Computed values

In2Ga4PSb5 (space group Pm), Ge substituting for Sb (site 2 of 5), 1 in 10 by GGA-PBE -> density of states within about 0.4 eV of the Fermi energy 0.155 states/eV per atom
monoclinic Fe2 Hf1 Mg1 Re2 (space group Pm), neutral Fe-site vacancy (site 1 of 3), supercell size: 36 atoms, reference: pure elements by GGA-PBEsol -> defect formation enthalpy ΔHf 2.38 eV
rhombohedral Hf1 S6 Ti1 Zr1 (space group R3), isolated sheet, 1 layer thick by LDA -> directional harmonic mean hole mass ⟨1/mh*⟩⁻¹ 0.201 m0
orthorhombic Ge1 O6 Si2 (space group C222) by GGA-PBEsol (remark: doubtful: it includes the strain energy of another functional's geometry) -> formation energy from the elements -2.46 eV/atom